Computed values

SevenNet-0 (machine-learned potential) gives SrAg2Ga in R-3m (-0.8% uniaxial strain along [1-100]) a softest optical mode frequency at q = 0 (negative if unstable) of 55.74 1/cm. SevenNet-0 (machine-learned potential) predicts that Ca2Li2Br3Cl3 in P1 has a heat of formation of -2.08 eV atom⁻¹.